Calculated properties

formula & space group & case & method & remark & result & experiment \\
\hline
Fe2AsI & - & sheet, +1% uniaxial strain in its plane, at right angles to a shortest lattice vector & rVV10 & - & electronic density of states near the Fermi level (within about 0.2 eV) 0.670 states/eV per atom; near-E$_{F}$ spin polarization 2.43 %; max. atomic spin moment m$_{s}$ 2.447 μ_B & - \\
CuSnO3 & R-3 & - & LDA & - & electronic density of states near the Fermi level (within about 0.2 eV) 0.535 states/eV per atom; near-E$_{F}$ spin polarization -95.46 %; max. atomic spin moment m$_{s}$ 0.605 μ_B & - \\
Ba2Ag2PBi & P-6m2 & - & PW91 & doubtful & electronic density of states near the Fermi level (within about 0.2 eV) 0.075 states/eV per atom & - \\
Al$_{2}$Ir & P4/mmm & +1.5% strain along [110], no Poisson relaxation & PBEsol & - & electronic density of states near the Fermi level (within about 0.2 eV) 0.332 states/eV per atom; mean magnitude of the group velocity on the Fermi surface 8.231 10⁵ m/s; ΔE vs. the undeformed cell 2.240 meV per atom; uniaxial stress (tension positive) 2.909 GPa & - \\
orthorhombic PtSi & - & - & PBE & - & electronic density of states near the Fermi level (within about 0.2 eV) 0.225 states/eV per atom & - \\
ordered Ga$_{0.5}$Al$_{0.5}$Sb & Cm & (001) plane strained biaxially by +1% & PBE & - & electronic density of states near the Fermi level (within about 0.2 eV) 0.407 states/eV per atom; ΔE vs. the undeformed cell 1.255 meV per atom; average in-plane normal stress (+ tensile, − compressive) 0.802 GPa & - \\
NbMo3N4 & P-6m2 & -1% biaxial strain in the (10-10) plane & PBE & - & electronic density of states near the Fermi level (within about 0.2 eV) 0.338 states/eV per atom & - \\
Cu$_{2}$La & P6/mmm & 3 GPa & PBE+SOC & - & electronic density of states near the Fermi level (within about 0.2 eV) 0.636 states/eV per atom; mean magnitude of the group velocity on the Fermi surface 5.149 10⁵ m/s & - \\
ordered Mg$_{0.75}$Zn$_{0.25}$Se & Pm$\bar{3}$m & - & LDA & doubtful & electronic density of states near the Fermi level (within about 0.2 eV) 0.063 states/eV per atom & - \\
VHgPb$_{3}$P$_{4}$ & P$\bar{4}$3m & 4 GPa & PBE & doubtful & electronic density of states near the Fermi level (within about 0.2 eV) 0.472 states/eV per atom & - \\
NbInS$_{2}$Se$_{2}$ & Pm & +1.5% strain along [001], no Poisson relaxation & PBE+rVV10L & doubtful & electronic density of states near the Fermi level (within about 0.2 eV) 0.254 states/eV per atom & - \\
MoB2 & P63/mmc & +4.5% biaxial strain in the (11-20) plane, other dimensions held & PBE & - & electronic density of states near the Fermi level (within about 0.2 eV) 0.225 states/eV per atom; ΔE vs. the undeformed cell 83.06 meV per atom; average in-plane normal stress (+ tensile, − compressive) 28.33 GPa & - \\
VBiSe$_{4}$ & Cm & 0.5 GPa & PBE+D3(BJ) & - & electronic density of states near the Fermi level (within about 0.2 eV) 0.542 states/eV per atom; near-E$_{F}$ spin polarization 8.89 %; max. atomic spin moment m$_{s}$ 0.320 μ_B & - \\
W$_{4}$TaHf & F$\bar{4}$3m & - & PBE & - & electronic density of states near the Fermi level (within about 0.2 eV) 0.459 states/eV per atom & - \\
WNbS$_{3}$Te & P3m1 & - & LDA & - & electronic density of states near the Fermi level (within about 0.2 eV) 0.474 states/eV per atom & - \\
Ni$_{2}$CoSi$_{6}$ & P$\bar{3}$m1 & - & AM05 & - & electronic density of states near the Fermi level (within about 0.2 eV) 0.194 states/eV per atom & - \\
Sn$_{2}$Fe$_{3}$Mn$_{3}$ & P4mm & - & LAK & - & electronic density of states near the Fermi level (within about 0.2 eV) 0.586 states/eV per atom; near-E$_{F}$ spin polarization -39.73 %; max. atomic spin moment m$_{s}$ 3.917 μ_B & - \\
MoWTaAs$_{3}$ & P3m1 & in the TaWMoP$_{3}$ lattice & PBEsol & - & electronic density of states near the Fermi level (within about 0.2 eV) 0.432 states/eV per atom; direction-averaged Drude plasma frequency 4.625 eV; ab-plane unscreened plasma frequency 4.293 eV; unscreened plasma frequency along c 5.228 eV; direction-averaged ρλ 12.70 10⁻¹⁶ Ω m²; resistivity–mean free path product in the basal plane 13.78 10⁻¹⁶ Ω m² & - \\
NbTiN$_{2}$ & P4/mmm & - & revTPSS & - & electronic density of states near the Fermi level (within about 0.2 eV) 0.465 states/eV per atom; mean magnitude of the group velocity on the Fermi surface 7.869 10⁵ m/s & - \\
ThSbS & P4/nmm & - & r2SCAN+SOC & - & electronic density of states near the Fermi level (within about 0.2 eV) 0.400 states/eV per atom & - \\
NiCo$_{3}$Fe$_{4}$ & P4/mmm & - & PBE & - & electronic density of states near the Fermi level (within about 0.2 eV) 0.968 states/eV per atom; near-E$_{F}$ spin polarization -70.12 %; max. atomic spin moment m$_{s}$ 2.755 μ_B & - \\
AlMn$_{3}$C & Pm$\bar{3}$m & uniaxial [110] strain of -2.4% & PBEsol & - & electronic density of states near the Fermi level (within about 0.2 eV) 0.770 states/eV per atom; near-E$_{F}$ spin polarization -40.85 %; max. atomic spin moment m$_{s}$ 1.322 μ_B & unstrained AlMn3C (perovskite type, Pm-3m): ordered moment = 1.25 μB (for Mn) \\
Ti$_{2}$CN & R$\bar{3}$m & +1.6% strain along [0001], no Poisson relaxation & PBEsol & - & electronic density of states near the Fermi level (within about 0.2 eV) 0.335 states/eV per atom; ΔE vs. the undeformed cell 3.839 meV per atom; uniaxial stress (tension positive) 8.175 GPa & - \\
ReVTe$_{4}$ & P$\bar{6}$m2 & 0.5 GPa & rVV10 & - & electronic density of states near the Fermi level (within about 0.2 eV) 0.676 states/eV per atom; near-E$_{F}$ spin polarization -25.50 %; max. atomic spin moment m$_{s}$ 0.782 μ_B & - \\